Simulation summary

dissociation of cyclo[CH2CH2CH2CH2CH2CH]* into cyclo[CH2CH2CH2CH2CHCH]* and H* on the Ru/Si-terminated (110) slab of CsCl-type RuSi by optB88-vdW//rev-vdW-DF2 (remark: the same calculation in rev-vdW-DF2 missed its lab check) → forward barrier E_a,fwd, referenced to the adsorbed reactant 1.06 eV
surface reaction CH2CN(a) → CH2(a) + CN(a) over Ni-terminated Ni2Si(100) (δ phase, axes b < a < c) by RPBE//rev-vdW-DF2 (remark: not checked against measurements) → reaction energy E_rxn, non-interacting separate adsorbates 0.47 eV